DFT-HSE06 gives a substitutional gallium impurity next to a substitutional boron impurity in Si (minimum-energy configuration at every charge state) (remark: the pair may not be bound) an Ω_rel for q = -2 with E_F at the valence-band maximum of -14.3 Å³, a ΔV_rel (q = -2, E_F = E_C) of -8.6 Å³, a ∂E^f/∂ε_biax, (001) plane, tensile ε > 0, q = -2, E_F = VBM of 110 meV/%, a minimum ∂E_form/∂ε over orientations, uniaxial tension along [110] with lateral relaxation, charge state -2, Fermi level at E_v of 48 meV/% and an upper limit over orientations of the formation energy vs. tensile strain slope, uniaxial stress along [110], charge -2, Fermi energy at the valence band edge of 54 meV/%. transition-state theory on HSE06-D3(BJ)//r2SCAN+rVV10 gives the reaction O-H* + Ru(EtCp)(dmpd) → O-Ru(dmpd)* + EtCpH (Ru(EtCp)(dmpd) = (2,4-dimethylpentadienyl)(ethylcyclopentadienyl)ruthenium) on Cu2O(100) with 5.6×10¹⁴ cm⁻² bridging OH (copper native oxide model) (in-plane cell area 1.43 nm², pressure of the gas 10 Pa) (remark: r2SCAN+rVV10 missed its lab check on sticking probabilities; a higher saddle may lie on the way; an upper limit; crowded by its periodic images; with estimated vibrations) a log10(net TOF / s⁻¹) at 150 °C, without competing reactions of -15.0, a log10(net TOF / s⁻¹) at 250 °C, without competing reactions of -11.8, a log10(net TOF / s⁻¹) at 350 °C, without competing reactions of -9.9 and a log10(net TOF / s⁻¹) at 450 °C, without competing reactions of -8.6.